Computed values

When a neutral Sn-site vacancy in SnZrS₃Se in Imm2, No. 44 (24-atom simulation cell, with respect to the elemental phases) is calculated with AM05 (remark: doubtful: it includes the strain energy of another functional's geometry), the formation energy is 2.79 eV.
We ran r²SCAN on the Cs₂Sb(100) surface in Pnma, No. 62 (slab thickness = 16.0 Å) and found that its electron affinity is 1.08 eV.
When CdAg₂SiS₄ in Pmn2₁, No. 31 is calculated with r²SCAN, the hole mass (harmonic mean over directions) is 0.910 m_e and the median energy of the optical transitions is 6.207 eV.
We ran vdW-DF-cx on the VAl₂O₅(010) surface in Cmcm, No. 63 (slab thickness = 9.3 Å) and found that its density of states within about 0.2 eV of the Fermi level is 0.329 states/eV per atom, its spin polarisation near the Fermi level is 99.70 % and its largest spin moment on one atom is 1.383 μB.
We ran PBEsol on Ni₂CoB in P1, No. 1 and found that its magnetic moment is 0.27 μB per atom.
When a neutral Ge-on-Co antisite defect in ZnNiCoGe in F4̄3m, No. 216 (32-atom supercell) is calculated with r²SCAN, the mean outward shift of the defect site's first shell of neighbours is 0.098 Å and the largest shift of a host atom is 0.129 Å.
We ran r2SCAN+SOC on a neutral Ti-site vacancy in CuPdRhTi in Pmmm, No. 47 (32-atom simulation cell, with respect to the elemental phases) (remark: doubtful: it includes the strain energy of another functional's geometry) and found that its formation energy is 3.04 eV.
We ran AM05 on a substitutional Hf impurity at the Ta site in W₇Ta in Pm3̄, No. 200 (on 1 of 8 sublattice sites) (remark: doubtful) and found that its density of states within about 0.4 eV of the Fermi level is 0.524 states/eV per atom.